First-principles data

| Formula | Symmetry | Method | Unscreened Drude plasma energy [eV] | Lowest principal unscreened plasma frequency [eV] | Energy of the lowest-lying plasmon [eV] | Localized surface plasmon resonance quality factor −ε_1/ε_2 at 633 nm | Solar absorptivity of the opaque material [%] | Visible transmittance T_vis at a film thickness of 10 nm [%] |
|---|---|---|---|---|---|---|---|---|
| Sr4YIn5 | P4/mmm | DFT-r2SCAN | 4.57 | 3.62 | 10.63 | 0.46 | 37 | 31 |
| SrIrIn2 | Cmcm | DFT-r2SCAN | 4.20 | 2.80 | 11.97 | 0.33 | 43 | 35 |